Within r2SCAN, Hg2H (space group P-3m1, trigonal) is found to have an atomic volume of 18.4 Å^3/atom.